{"formula": "AgGaMgSe3", "sg": "Cc", "case": "temperature: 300", "xc": "r2SCAN", "lattice thermal conductivity along c at 300 K by the Boltzmann equation in r2SCAN [W/(m K)]": 1.52}